Simulation summary

Within LAK on r2SCAN geometries, an O atom (bonded to 1 Ga and 3 Zn at 1.91 to 2.12 Å) in a-InGaZnO$_{4}$ (low density, 4.75 g/cc) (defect-free, quenched sample 1) (remark: such values missed their lab check; a learned potential made the glass) is found to have a quadrupole coupling C_Q of ¹⁷O of -2.31 MHz.
Within r2SCAN, an O atom (bonded to 3 In and 1 Zn; 2.60 Å from the defect) at an O vacancy holding one H (charge +1; as H on metal; the missing O was bonded to 4 In; nearest metals In at 2.1 Å, In at 2.2 Å, In at 2.2 Å, In at 2.4 Å and Zn at 3.5 Å) in a-InZnO (In:Zn = 1:1) (remark: such values missed their lab check; a learned potential made the glass) is found to have a quadrupole coupling C_Q of ¹⁷O of 1.68 MHz and a field-gradient asymmetry η of 0.26.
An O atom (bonded to 3 In; 3.06 Å from the defect) at an O vacancy holding one H (charge -1; as H on metal; the missing O was bonded to 3 In and 1 Zn; nearest metals Zn at 1.6 Å, In at 2.1 Å, In at 2.2 Å, In at 3.6 Å and In at 3.7 Å) in amorphous multicomponent oxide with In, Ga and Zn cations in a mole ratio of 4:1:1 was studied in LAK on r2SCAN geometries (remark: such values missed their lab check; a learned potential made the glass; it may ionize in a larger cell; metals trap two of the electrons, and in HSE06 such forms are almost never as stable as charge +1; includes a lasting rearrangement of the glass), where its quadrupole coupling C_Q of ¹⁷O equals 4.64 MHz.